Calculations on InGa2P3 (P63mc) with PBEsol+D3(BJ) (remark: doubtful: it includes the strain energy of another functional's geometry) yield a heat of formation of -0.2 eV atom⁻¹.
With PBEsol, we obtain for In2GaAl2Sb5 (R3m) a heat of formation of -0.1 eV atom⁻¹.